bare W(110), reaction Hf(MeCp)2Me(OMe) → C14H19HfO* + H* (by C-H scission; Hf(MeCp)2Me(OMe) = methoxo(methyl)bis(methylcyclopentadienyl)hafnium) at a full inhibitor layer of butanal (bound by butanal → C4H7O* + ½ H2; 4.0 per nm²), 1.48 nm² cell, gas at 10 Pa
functional: transition-state theory on r2SCAN+rVV10
remark: not checked against measurements; a product has no bond to the surface, and might desorb; with estimated vibrations
log10 of the backward rate constant (s⁻¹) at 250 °C: 3.9

clean TiN (100) facet, reaction [CH3O]* + Mo(NtBu)2(NMe2)2 → NMe2* + [CH3O]Mo(NtBu)2(NMe2) (Mo(NtBu)2(NMe2)2 = bis(tert-butylimido)bis(dimethylamido)molybdenum) at a full inhibitor layer of trimethoxy(propyl)silane (bound by Si(nPr)(OMe)3 → SiC5H13O2* + CH3O*; 1.7 per nm²), 1.78 nm² cell, gas at 10 Pa
functional: transition-state theory on rev-vdW-DF2//r2SCAN+rVV10
remark: not checked against measurements; a higher saddle may lie on the way; an unconfirmed saddle; with estimated vibrations
log10 of the backward rate constant (s⁻¹) at 250 °C: 3.4
log10 of the reactive sticking probability at 250 °C: -25.0

bare Mo(110), reaction MoOCl4 → MoCl4* + O* at a full inhibitor layer of 3-hexyne (bound by hexyne → C6H9* + ½ H2; 3.3 per nm²), 1.54 nm² cell, gas at 10 Pa
functional: transition-state theory on rev-vdW-DF2//r2SCAN+rVV10
remark: not checked against measurements; from a constrained structure, not a true saddle; with estimated vibrations
log10 of the backward rate constant (s⁻¹) at 400 °C: 10.4